crystal & case & method & remark & apparent barrier (transition state vs. separated reactants) [eV] & ΔE‡ (from the adsorbed state) [eV] & TS energy on the inhibited surface relative to that on the uninhibited surface, each at its best site [eV] \\
\hline
amorphous SiO2 with 4.1×10¹⁴ OH/cm² & reaction Ru(tmm)(CO)3 → Ru(tmm)(CO)2* + CO (Ru(tmm)(CO)3 = tricarbonyl(trimethylenemethane)ruthenium) at a full inhibitor layer of butanoic acid (bound by nPrCOOH + OH* → C4H7O2* + H2O; 3.4 per nm²), less one molecule per cell,, A = 1.45 nm² per cell & r2SCAN+rVV10 & not checked against measurements; an unconfirmed saddle; one patch of a glass that a learned potential made; the slab has a lower form & 1.10 & 1.73 & 0.07 \\